Calculated properties

| compound | space group | case | experiment | method | remark | result |
|---|---|---|---|---|---|---|
| Cs4BaSr3Bi4 | I-42m, tetragonal | -0.8% biaxial strain in the (001) plane | - | PBEsol | - | strain energy Es 0.418 meV per atom; mean in-plane stress σ∥ (positive = tensile) -0.171 GPa |
| RbCaCO3F | P-6m2, hexagonal | - | - | LDA | - | static k value 7.2 |
| GaBNSb | P3m1, trigonal | +3.6% biaxial strain in the (0001) plane | - | r²SCAN | doubtful | intraband plasma energy for polarisation parallel to the c axis 1.763 eV; ρλ along the c-axis 87.90 10⁻¹⁶ Ω m² |
| MgRhZn | P-62m, hexagonal | - | - | PET-MAD-S 1.6 (machine-learned potential) | - | lowest zone-center optical phonon frequency (negative if imaginary) 72.30 cm-1 |
| V2MoAu | P4/nmm, tetragonal | - | - | MACE-MPA-0 (machine-learned potential) | - | G_Hill 55.26 GPa; E_Hill 152.1 GPa; c11 319.4 GPa; c12 153.1 GPa; c13 161.0 GPa; c33 257.2 GPa |
| MoVS2Se2 | P3m1, trigonal | - | - | BEEF-vdW | - | average volume per atom 20.7 Å³/atom |
| Ba2TlO3Br | P4/nmm, tetragonal | - | - | PBEsol | - | average volume per atom 20.6 Å³/atom |
| PtRh | P-6m2, hexagonal | - | - | mBEEF | - | resistivity–mean free path product in the basal plane 4.043 10⁻¹⁶ Ω m²; ρλ along the c-axis 3.721 10⁻¹⁶ Ω m² |
| Tl3InP2Sb2 | C2 | on the lattice of Tl3InP2Bi2 | - | PET-OMAD-S (machine-learned potential) | - | lowest zone-center optical phonon frequency (negative if imaginary) 34.52 cm-1 |
| Cd2ScBiO6 | R3, rhombohedral | - | - | HSE06 | without LO-TO splitting | highest phonon wavenumber at q = 0 (without LO–TO splitting) 675 cm-1 |
| MgTlBiCl6 | P312, trigonal | +2.4% biaxial strain in the (11-20) plane, other dimensions held | - | N12 | - | mean electronic dielectric constant ε∞ 3.158; n∞ (orientational average) 1.777 |
| Nowotny–Juza LiZnP | - | -3% biaxial strain in the (111) plane | unstrained LiZnP (antifluorite type, F-43m): a = 5.78 Å | r²SCAN | - | a-axis lattice constant 5.611 Å; mass per unit volume 3.888 g/cm3; average nearest-neighbor distance 2.413 Å; shortest Li–neighbor distance in the first coordination shell 2.419 Å; first-shell Li bond distance (max.) 2.461 Å; relative change in the (111) interplanar spacing 1.125 % |
| NbAgCo2Ni2 | Imm2, orthorhombic | - | - | LDA | doubtful | average volume per atom 11.8 Å³/atom |
| MoVS4 | P2/m | - | - | rVV10 | without LO-TO splitting | highest phonon wavenumber at q = 0 (without LO–TO splitting) 408 cm-1 |
| Fe7Mn | Im-3m, cubic | - | - | LDA | - | magnetic moment 1.80 μB/atom |
| Cd6Te5Se | Cm, monoclinic | +2.25% biaxial strain in the (010) plane | - | HSE06 | - | lowest zone-center optical phonon frequency (negative if imaginary) 29.69 cm-1 |
| La2PdSi3 | Pmm2 | +2% biaxial strain in the (001) plane | - | r²SCAN | - | first-shell Pd bond distance (max.) 2.432 Å; relative change in the (001) interplanar spacing -1.165 % |
| BaAgO4 | P-1, triclinic | - | - | DD-r2SCANH | - | calculated bandgap energy 2.50 eV |
| InGaAl3As5 | Imm2, orthorhombic | - | - | PBEsol | doubtful | mean electronic dielectric constant ε∞ 11.19; n∞ (orientational average) 3.346 |
| MgBi4O8 | P-1 | - | - | r2SCAN+D3(BJ)-ATM | - | calculated bandgap energy 1.07 eV |
| Cd2Ni3Si | R-3m, rhombohedral | - | - | PET-OMat-S (machine-learned potential) | - | c44 56.49 GPa; Poisson's ratio from the Hill-averaged bulk and shear moduli 0.309; longitudinal sound velocity vl (polycrystalline) 5.072 km/s; transverse sound velocity vt of the polycrystalline aggregate 2.666 km/s; θD from elastic constants 368.7 K |
| In4PAsSb2 | R3m, rhombohedral | - | - | PET-OMAD-S (machine-learned potential) | without LO-TO splitting | highest phonon wavenumber at q = 0 (without LO–TO splitting) 297 cm-1 |
| ZnS | P3m1, trigonal | +2% biaxial strain in the (11-20) plane | - | Stillinger-Weber (force field) | - | strain energy Es 4.682 meV per atom; mean in-plane stress σ∥ (positive = tensile) 1.883 GPa |
| Tl2HfCl2Br4 | C2/m, monoclinic | - | - | PBEsol | - | harmonic average of the effective mass of holes over crystal directions 0.825 m_e |